First-principles data

[PBEsol+SOC] intermetallic Y₂Co₂RhPb [C2/m]: magnetization M = 0.13 Bohr magnetons per atom
[DFT-r2SCAN] NaRuF6 [R-3], +1% biaxial strain in the (0001) plane: ρ = 3.353 g/cc, mean nearest-neighbor separation = 1.919 angstrom, minimum first-shell distance around Ru = 1.867 angstrom, maximum first-shell Ru–neighbour separation r_max = 1.867 angstrom
[DFT-PBEsol] aluminum gallium selenide (AlGaSe₅) [I-4], pressure: 1 GPa: ε(0) = 20.8
[DFT-HSE06] manganese platinum oxide (MnPtO₃) [R-3]: formation energy per atom = -1.10 eV per atom
[DFT-HSE06] sodium lithium phosphide (NaLi₂P) [R3m]: electron effective mass m* = 0.22 m0
[SG4] cesium rubidium potassium fluoride (CsRb₂KF₄) [Imm2]: relative permittivity εr (electronic contribution, averaged over directions) = 2.145, long-wavelength index of refraction (isotropic average) = 1.465
[DFT-PBEsol] RbCdYCl6 [P312]: elastic constant C44 = 6.09 GPa, maximum zone-centre phonon frequency ω_max of the modelled cell = 258.6 cm⁻¹, Hill-averaged Poisson ratio = 0.328, polycrystalline longitudinal elastic wave velocity vl = 2.776 km/s, aggregate shear-wave velocity VS = 1.405 km/s, Debye temperature from elastic constants = 147.5 K
[DFT-PBEsol] NbAuAl [I4mm]: compression modulus = 170 GPa
[SCAN] Zr₃W₃Ge₂Si [P-62m] (remark: doubtful: it includes the strain energy of another functional's geometry): formation energy per atom = -0.48 eV per atom
[DFT-PBEsol] copper gallium chloride (CuGaCl₄) [I-4], under biaxial strain of +2% in the (001) plane, other dimensions fixed (remark: without LO-TO splitting): highest Γ-point phonon frequency = 351 cm⁻¹
[AM05] titanium indium aluminum carbide (Ti₄InAlC₂) [P-6m2]: electronic DOS in a window of about ±0.2 eV centered on the Fermi energy = 0.320 states/eV per atom
[DFT-HSE06] SnB2ZrS3O3 [P1]: volume per atom = 18.3 Å³ per atom
[QSGW] Mg₂Si₂P₃Bi [C2]: calculated bandgap = 1.58 eV
[DFT-PBEsol] TiFeNiSi2 [I-4m2]: compression modulus = 189 GPa
[DFT-PBEsol] tin zinc sulfide (SnZn₄S₅) [Imm2]: calculated bandgap = 0.68 eV
[optB88-vdW] beta-Y2Si2O7 [C2/m], +2% biaxial strain in the (001) plane: calculated Eg^dir = 4.627 eV